Calculated properties

Task: estimate the SCAN result for Mn4Sn2CN [P-3m1].
Answer: computed E_gap 0.00 eV